compound, method, remark, energy of the substitutional Si above the most stable state of Si there [eV], energy of the Si interstitial or interstitialcy above the most stable state of Si there [eV]
in-plane Si diffusion in the Σ5 (310)/[001] symmetric tilt GB of BCC W, PBEsol, the same calculation in r2SCAN missed its lab check, 0.02, 0.00